First-principles data

formula & case & theory & mean length of its Si-Si bonds to the surface (before the kick) [Å] & Si-H bond length within the group (before the kick) [Å] & summed Bader atomic charges of the moiety before the momentum kick [e] \\
\hline
(100)-oriented Si slab with a 2×1 reconstruction and every dimer atom singly terminated by H & recoil ejection of SiH from the surface, kick along the outward normal to the group SiH as a whole, which has 3 Si-Si bonds to the surface and whose Si lies 1.39 Å below the highest atom, 1.18 nm² cell at 0 K & DFT (r2SCAN) & 2.38 & 1.49 & -0.01 \\